First-principles data

Calculations on triclinic Al$_{2}$Cu$_{7}$O$_{10}$ (P$\bar{1}$) with r²SCAN+U+rVV10 yield a calculated bandgap of 1.15 eV. Calculations on trigonal Co$_{4}$O$_{9}$Te$_{2}$ (P$\bar{3}$) with r²SCAN+U+rVV10 yield a modulus of rigidity (G) of 41 GPa and a Young's modulus E of 105 GPa. Calculations on monoclinic CdPb$_{2}$S$_{3}$ (P2$_{1}$/m) with r²SCAN+rVV10 yield a hydrogenic donor ionization energy E$_{D}$ of 1.1 meV, an orbit radius of a donor electron in the hydrogenic model of 85.4 Å and an ε$_{static}$ (point-charge screening) of 73.2. With r²SCAN+D4, we obtain for orthorhombic Hf$_{2}$Te$_{11}$ (Amm2) a formation energy of -0.45 eV atom⁻¹.